zinc-blende InP (F-43m), Sb on In's site, charge +1, 1 unpaired electron by HSE06 (remark: from a small supercell, whose images affect the defect strongly) → on-site force constant of Sb (softest direction) 9.5 eV/Å², on-site force constant of Sb (intermediate direction) 9.5 eV/Å², on-site force constant of Sb (stiffest direction) 9.7 eV/Å²
electron-induced heterolytic cleavage NbFCl → NbF⁺ + Cl⁻ in the gas phase by B2GP-PLYP-D3(BJ)//ωB97X-D3(BJ) (remark: not checked against measurements; an electronic state is unsure) → thermochemical threshold energy at 0 K 8.98 eV
pair of neutral F and Ta atoms in vacuum, collision: head-on, energy: CM frame, electronic state: lowest found by scalar-relativistic PBE0 (remark: not checked against measurements; lacks spin-orbit coupling, which matters here) → distance of closest approach (at 1 eV) 1.379 Å, distance of closest approach (at 3 eV) 1.342 Å, distance of closest approach (at 10 eV) 1.248 Å, distance of closest approach (at 30 eV) 1.100 Å, distance of closest approach (at 100 eV) 0.888 Å
Gd-doped wurtzite AlN with Gd on 16.7% of cation sites, cell and ions relaxed to zero stress, single Al₄₀Gd₈N₄₈ SQS cell by r²SCAN+rVV10 → volume per cation site 23.03 Å³, c/a ratio 1.582, mean internal parameter u 0.3852
Y-doped wurtzite AlN with Y on 16.7% of cation sites, (0001) film, ε_xx = ε_yy = +2%, single SQS cell (Al₄₀Y₈N₄₈) by LDA (remark: not checked against measurements) → static permittivity perpendicular to c (at fixed strain) 9.79, static permittivity along c (at fixed strain) 12.56
Zr–N bond cleavage in Zr(OH)₃-NHZr(OH)₃ (a cluster model of an oxidized zirconium nitride surface) by HCl in aqueous solution, 3 additional explicit water molecules, 1 M preassociated etchant, incoming ligand binds to the metal first by B3LYP-D4/C-PCM (remark: this method missed its lab check; rough, as its top isn't a saddle; the metal has fewer neighbors than in many solids, so may react far more easily than its film; the metal may hold too few waters; ωB97M-V's barriers on metals are below measured ones; forms with a further bridge, which can be much lower, were left out) → Gibbs energy rise at 25 °C (between the two points that set ωB97M-V's barrier) 53.4 kJ/mol
hcp Re, r²SCAN geometry by LAK (remark: the lattice has imaginary phonons at 295 K in one or more functionals) → mean Fermi velocity 7.06 ×10⁵ m/s
regular Si-N bond near the interface of Si3N4 on Si(001), 0.5 Å into the Si from interface 1, total charge 0, reaction: Si-N + H2 → Si-H + H-N by RPBE (remark: one path at one site in one model; not checked against measurements) → energy of the initial state relative to the neutral site alone and H2 in the gas 0.54 eV, energy of the transition state relative to the neutral site alone and H2 in the gas 1.96 eV, energy of the final state relative to the neutral site alone and H2 in the gas 0.62 eV